First-principles data

When the reaction O-H* + HfCp(OMe)3 → O-Hf(C5H5)(OMe)2* + MeOH (HfCp(OMe)3 = (cyclopentadienyl)trimethoxohafnium) at a full inhibitor layer of butanethiol (bound by BuSH + OH* → C4H9S* + H2O; 3.3 per nm²), less one molecule per cell, on amorphous HfO2 surface with an OH density of 6.7 nm⁻² (1.19 nm² cell, gas at 10 Pa) is calculated with transition-state theory on optB88-vdW//r²SCAN+rVV10 (remark: not checked against measurements; one patch of a glass that a learned potential made; with estimated vibrations), the base-10 logarithm of the per-site net rate in s⁻¹ at 150 °C, assuming no competing reactions is 4.1, the base-10 logarithm of the per-site net rate in s⁻¹ at 250 °C, assuming no competing reactions is 4.0 and the base-10 logarithm of the per-site net rate in s⁻¹ at 350 °C, assuming no competing reactions is 3.1.

We ran transition-state theory on optB88-vdW//r²SCAN+rVV10 on the reaction Hf(NMe2)4 → Hf(NMe2)3* + NMe2* (Hf(NMe2)4 = tetrakis(dimethylamido)hafnium) at a full inhibitor layer of 1-hexene (bound by BuCHCH2 → C6H11* + ½ H2; 4.4 per nm²) on clean (0001) facet of Ru (1.57 nm² cell, gas at 10 Pa) (remark: not checked against measurements; from a constrained structure, not a true saddle; the final products' energy is unknown; with estimated vibrations) and found that its base-10 logarithm of the per-site net rate in s⁻¹ at 150 °C, assuming no competing reactions is -48.4, its base-10 logarithm of the per-site net rate in s⁻¹ at 250 °C, assuming no competing reactions is -40.4 and its base-10 logarithm of the per-site net rate in s⁻¹ at 350 °C, assuming no competing reactions is -35.0.

When the reaction N-H* + RuCp2 → N-Ru(C5H5)* + CpH (RuCp2 = bis(cyclopentadienyl)ruthenium) on NH/TiN(111) (1 ML, adsorbed at the next-layer N sites) (0.93 nm² cell, gas at 10 Pa) is calculated with transition-state theory on rev-vdW-DF2//r²SCAN+rVV10 (remark: this method missed its lab check on sticking probabilities), the base-10 logarithm of the per-site net rate in s⁻¹ at 150 °C, assuming no competing reactions is -28.6, the base-10 logarithm of the per-site net rate in s⁻¹ at 250 °C, assuming no competing reactions is -23.0, the base-10 logarithm of the per-site net rate in s⁻¹ at 350 °C, assuming no competing reactions is -19.1 and the base-10 logarithm of the per-site net rate in s⁻¹ at 450 °C, assuming no competing reactions is -16.3.

We ran transition-state theory on rev-vdW-DF2//r²SCAN+rVV10 on the reaction Ru(tmm)(CO)3 → Ru(tmm)(CO)2* + CO (Ru(tmm)(CO)3 = tricarbonyl(trimethylenemethane)ruthenium) at a full inhibitor layer of aniline (bound by aniline → aniline*; 0.9 per nm²) on amorphous Al2O3 with 7.2 × 10¹⁴ F atoms/cm² (1.11 nm² cell, gas at 10 Pa) (remark: not checked against measurements; an unconfirmed saddle; one patch of a glass that a learned potential made; the slab has a lower form; with estimated vibrations) and found that its base-10 logarithm of the per-site net rate in s⁻¹ at 150 °C, assuming no competing reactions is -16.4, its base-10 logarithm of the per-site net rate in s⁻¹ at 250 °C, assuming no competing reactions is -13.4 and its base-10 logarithm of the per-site net rate in s⁻¹ at 350 °C, assuming no competing reactions is -11.4.

We ran transition-state theory on optB88-vdW//r²SCAN+rVV10 on the reaction [C2H6N]* + AlMe3 → Me* + [C2H6N]AlMe2 (AlMe3 = trimethylaluminium) at a full inhibitor layer of bis(dimethylamino)dimethylsilane (bound by SiMe2(NMe2)2 → SiC4H12N* + C2H6N*; 1.3 per nm²) on bare W(110) (1.48 nm² cell, gas at 10 Pa) (remark: not checked against measurements; from a constrained structure, not a true saddle; the top may be a constrained point on the way into the layer; with estimated vibrations) and found that its base-10 logarithm of the per-site net rate in s⁻¹ at 150 °C, assuming no competing reactions is -0.8, its base-10 logarithm of the per-site net rate in s⁻¹ at 250 °C, assuming no competing reactions is -1.1 and its base-10 logarithm of the per-site net rate in s⁻¹ at 350 °C, assuming no competing reactions is -1.2.

When the reaction [C4H9S]* + SiH3(NSi2H6) → NSi2H6* + [C4H9S]SiH3 at a full inhibitor layer of butanethiol (bound by BuSH → C4H9S* + ½ H2; 6.1 per nm²), less one molecule per cell, on clean (111) facet of Cu (1.48 nm² cell, gas at 10 Pa) is calculated with transition-state theory on optB88-vdW//r²SCAN+rVV10 (remark: not checked against measurements; an unconfirmed saddle; other bonds change too; with estimated vibrations), the base-10 logarithm of the per-site net rate in s⁻¹ at 150 °C, assuming no competing reactions is -26.2, the base-10 logarithm of the per-site net rate in s⁻¹ at 250 °C, assuming no competing reactions is -21.6 and the base-10 logarithm of the per-site net rate in s⁻¹ at 350 °C, assuming no competing reactions is -18.4.

We ran transition-state theory on rev-vdW-DF2//r²SCAN+rVV10 on the reaction O-[C3H9Si]* + HfCl4 → O-HfCl3* + [C3H9Si]Cl at a full inhibitor layer of (dimethylamino)trimethylsilane (bound by SiMe3(NMe2) + H* → SiC3H9* + C2H7N; 2.5 per nm²), less one molecule per cell, on α-cristobalite SiO2(101) with 4.9 single silanols per nm² (1.63 nm² cell, gas at 10 Pa) (remark: not checked against measurements; with estimated vibrations) and found that its base-10 logarithm of the per-site net rate in s⁻¹ at 150 °C, assuming no competing reactions is -15.2, its base-10 logarithm of the per-site net rate in s⁻¹ at 250 °C, assuming no competing reactions is -12.5 and its base-10 logarithm of the per-site net rate in s⁻¹ at 350 °C, assuming no competing reactions is -10.7.

We ran transition-state theory on r²SCAN+rVV10 on the reaction Ru(cymene)(chd·H)* + H2 → RuH(cymene)(chd·H)* + H* (with that H on an atom that held the fragment) on β-Si3N4(0001) with 6.0 OH and 6.0 NH per nm², carrying the product of O-H* + Ru(cymene)(chd) → O-Ru(cymene)(chd·H)* (1.50 nm² cell, gas at 10 Pa) (remark: not checked against measurements; a by-product's leaving isn't counted; a lower path may exist; a product has no bond to the surface, and might desorb; other bonds change too; the product can fall back, so it assumes a further step that takes 1 s; the slab has a lower form; with estimated vibrations) and found that its base-10 logarithm of the per-site net rate in s⁻¹ at 150 °C, assuming no competing reactions is -8.5, its base-10 logarithm of the per-site net rate in s⁻¹ at 250 °C, assuming no competing reactions is -6.0, its base-10 logarithm of the per-site net rate in s⁻¹ at 350 °C, assuming no competing reactions is -5.7 and its base-10 logarithm of the per-site net rate in s⁻¹ at 450 °C, assuming no competing reactions is -6.1.

We ran transition-state theory on r²SCAN+rVV10 on the reaction C2H5O* → C2H4O + H* at a full inhibitor layer of ethanol (bound by EtOH → C2H5O* + ½ H2; 5.9 per nm²) on clean (110) facet of Mo (1.54 nm² cell) (remark: this method missed its lab check on layers' densities and losses; the initial surface has a lower form; the loss may only thin the layer; with estimated vibrations) and found that its base-10 logarithm of the per-site net rate in s⁻¹ at 150 °C, assuming no competing reactions is -4.6, its base-10 logarithm of the per-site net rate in s⁻¹ at 250 °C, assuming no competing reactions is -0.4, its base-10 logarithm of the per-site net rate in s⁻¹ at 350 °C, assuming no competing reactions is 2.3 and its base-10 logarithm of the per-site net rate in s⁻¹ at 450 °C, assuming no competing reactions is 4.3.

We ran transition-state theory on r²SCAN+rVV10 on the reaction [C4H10O3P]H* + Hf(NMe2)4 → [C4H10O3P]Hf(NMe2)3* + HNMe2 (Hf(NMe2)4 = tetrakis(dimethylamido)hafnium) at a full inhibitor layer of butylphosphonic acid (bound by BuPO3H2 + OH* → PC4H10O3* + H2O; 4.5 per nm²), less one molecule per cell, on hydroxylated (-111) surface of monoclinic ZrO2, with 4.5 bridging OH groups per nm² (1.33 nm² cell, gas at 10 Pa) (remark: not checked against measurements; a chelated product may be lower; the reference layer relaxed to a lower form; the top may be a constrained point on the way into the layer; with estimated vibrations) and found that its base-10 logarithm of the per-site net rate in s⁻¹ at 150 °C, assuming no competing reactions is 3.8, its base-10 logarithm of the per-site net rate in s⁻¹ at 250 °C, assuming no competing reactions is 2.5 and its base-10 logarithm of the per-site net rate in s⁻¹ at 350 °C, assuming no competing reactions is 1.5.

We ran transition-state theory on optB88-vdW//r²SCAN+rVV10 on the reaction MoCl5 → MoCl5* (between the inhibitors) at a full inhibitor layer of ethanol (bound by EtOH → C2H5O* + ½ H2; 5.4 per nm²) on bare Co(0001) (1.47 nm² cell, gas at 10 Pa) (remark: not checked against measurements; from a constrained structure, not a true saddle; its electronic state is in doubt; the adsorbed precursor is ionized, so this holds only at about one per cell; the inhibitors move aside, over an unknown barrier; the product can fall back, so it assumes a further step that takes 1 s; the top may be a constrained point on the way into the layer; with estimated vibrations) and found that its base-10 logarithm of the per-site net rate in s⁻¹ at 250 °C, assuming no competing reactions is -5.1, its base-10 logarithm of the per-site net rate in s⁻¹ at 400 °C, assuming no competing reactions is -5.1 and its base-10 logarithm of the per-site net rate in s⁻¹ at 550 °C, assuming no competing reactions is -6.7.

When the reaction O-H* + MoO2Cl2 → O-MoO2Cl* + HCl at a full inhibitor layer of pyridine (bound by pyridine → C5H4N* + H*; 2.0 per nm²) on amorphous MoO3, OH coverage 4.1 nm⁻² (native MoOx model) (1.46 nm² cell, gas at 10 Pa) is calculated with transition-state theory on optB88-vdW//r²SCAN+rVV10 (remark: not checked against measurements; a structure isn't fully relaxed; from a constrained structure, not a true saddle; its electronic state is in doubt; one patch of a glass that a learned potential made; with estimated vibrations), the base-10 logarithm of the per-site net rate in s⁻¹ at 250 °C, assuming no competing reactions is 4.2, the base-10 logarithm of the per-site net rate in s⁻¹ at 400 °C, assuming no competing reactions is 4.2 and the base-10 logarithm of the per-site net rate in s⁻¹ at 550 °C, assuming no competing reactions is 4.1.